Calculated properties

GW (G0W0 from PBE) run on anti-CdI2-type CTa2 finished: computed electronic band gap = 0.00 eV; vs experimental value: band gap = 0 eV (a metal, no gap)
DFT-HSE06 run on Li3WO3H3 in R3 finished: computed electronic band gap = 4.88 eV
LAK run on Mo2NbW4 in Cm, +3% biaxial strain in the (001) plane, other dimensions held finished: computed electronic band gap = 0.00 eV
HISS run on La10Ag8ZnPt in I4/mmm finished: computed electronic band gap = 0.00 eV
SCAN run on NbAuGa in P63/mmc finished: computed electronic band gap = 0.00 eV
DFT-HSE06 run on Ba2TiSTe2Se in Immm finished: computed electronic band gap = 0.00 eV
MVS run on HgSnSe in R3m finished: computed electronic band gap = 0.34 eV
HSEsol run on As4ReRh3 in Pm, -1% biaxial strain in the (001) plane finished: computed electronic band gap = 0.00 eV
DFT-r2SCAN run on Co2Cu3Ni6Ru4 in C2/m, -0.75% uniaxial strain along [010] finished: computed electronic band gap = 0.00 eV
rVV10 run on HfS2TaTe2 in P3m1 finished: computed electronic band gap = 0.00 eV
DFT-PBEsol run on CrTe2, sheet finished: computed electronic band gap = 0.00 eV
HISS run on NbCo2 in P63/mmc, +1.6% biaxial strain in the (0001) plane finished: computed electronic band gap = 0.00 eV; vs experimental value: unstrained NbCo2 (MgCu2 type, Fd-3m): band gap = 0 eV (a metal, no gap)
DFT-HSE06 run on BaGe4Ni2SrZn2 in C222, at 8 GPa finished: computed electronic band gap = 0.00 eV
rev-vdW-DF2 run on C3PbSi in R3m, on the lattice of GeSiC3 finished: computed electronic band gap = 0.00 eV
HSE06@PBE run on HfHgO3 in R-3, at 6 GPa finished: computed electronic band gap = 3.18 eV
DFT-r2SCAN run on BeZn4Se5 in I-4, on the lattice of BeCd4Se5 finished: computed electronic band gap = 1.49 eV
DFT-HSE06 run on Co4FeNi8 in C2/m, at 6 GPa finished: computed electronic band gap = 0.00 eV
DFT-HSE06 run on HfO6Ti2 in C2/m finished: computed electronic band gap = 4.63 eV
SCC-DFTB+LJ (tight binding) run on C14H10N2 in P2_1/c, at 1 GPa finished: computed electronic band gap = 2.94 eV
DFT-HSE06 run on LiPtTaZn in F-43m finished: computed electronic band gap = 1.51 eV
GW (G0W0 from PBEsol) run on CsCl-type CoSi in Pm-3m, +1.6% uniaxial strain along [001], other dimensions held finished: computed electronic band gap = 0.00 eV
DFT-HSE06 run on Mg2STe3Zn2 in R3m finished: computed electronic band gap = 1.40 eV
HSE12 run on AgAlScZn in F-43m, on the lattice of ScCuZnAl finished: computed electronic band gap = 0.00 eV
DFT-r2SCAN run on C2Ge10SiSn3 in Cm, +1.2% uniaxial strain along [010] finished: computed electronic band gap = 0.00 eV